Q: What does PBEsol give for Ga$_3$LuY$_3$B (No. 8) (remark: doubtful: the cell and its end members may not have kept one structure)?
A: The energy of mixing from Y3LuB4 and Y3LuGa4 in the Cm structure is 130.8 meV/atom.